[r2SCAN+rVV10 shifted to the HSE06 gap] As2Se3 (P2_1/m): refractive index at 589 nm (nearly perpendicular to the bc plane) = 5.71, refractive index at 589 nm (along b) = 5.57, refractive index at 589 nm (at 3° from c) = 5.23 [measured: As2Se3 (amorphous): refractive index = 2.8 (at 10600 nm, 298 K)]
[r2SCAN shifted to the HSE06 gap] Tb5As2O10Cl (C2/m): refractive index at 589 nm (at 5° from c) = 1.99, refractive index at 589 nm (along b) = 2.06, refractive index at 589 nm (nearly perpendicular to the bc plane) = 2.07
[r2SCAN+rVV10 shifted to the HSE06 gap] Sr2GaSbSe5 (Cmc2_1): refractive index at 589 nm (along a) = 3.46, refractive index at 589 nm (along b) = 3.14, refractive index at 589 nm (along c) = 3.42
[r2SCAN shifted to the HSE06 gap] Na5IO4Cl2 (Amm2): refractive index at 589 nm (along a) = 1.64, refractive index at 589 nm (along b) = 1.70, refractive index at 589 nm (along c) = 1.56
[r2SCAN shifted to the HSE06 gap] CaV2TeO8 (C2/m): refractive index at 589 nm (at 27° from a) = 2.32, refractive index at 589 nm (at 27° from c) = 2.36, refractive index at 589 nm (along b) = 2.44
[r2SCAN+rVV10 shifted to the HSE06 gap] Na2LiNpCl8 (P2/m): refractive index at 589 nm (along b) = 1.73, refractive index at 589 nm (at 24° from a) = 1.72, refractive index at 589 nm (at 29° from c) = 1.93
[r2SCAN+U shifted to the HSE06 gap] triclinic NiV2O6: refractive index at 589 nm (at 35° from b) = 2.42, refractive index at 589 nm (at 22° from c) = 2.43, refractive index at 589 nm (at 5° from a) = 2.60
[r2SCAN shifted to the HSE06 gap] Ba9Ge4O (I4/m): refractive index at 589 nm (across c) = 2.76, refractive index at 589 nm (along c) = 3.20
[r2SCAN shifted to the HSE06 gap] 2H-AgGaO2: refractive index at 589 nm (across c) = 2.35, refractive index at 589 nm (along c) = 2.23
[r2SCAN+rVV10 shifted to the HSE06 gap] GeSi2As3 (C2/m): refractive index at 589 nm (at 23° from a) = 3.74, refractive index at 589 nm (along b) = 3.86, refractive index at 589 nm (at 38° from c) = 3.85
[r2SCAN shifted to the HSE06 gap] In2O(PO4) (P-1): refractive index at 589 nm (nearly perpendicular to the ab plane) = 1.91, refractive index at 589 nm (at 11° from a) = 1.95, refractive index at 589 nm (at 7° from b) = 2.18
[r2SCAN+U+rVV10 shifted to the HSE06 gap] CsAgMnBr4 (P2_1/m): refractive index at 589 nm (along b) = 1.88, refractive index at 589 nm (at 37° from a) = 1.88, refractive index at 589 nm (at 15° from c) = 1.91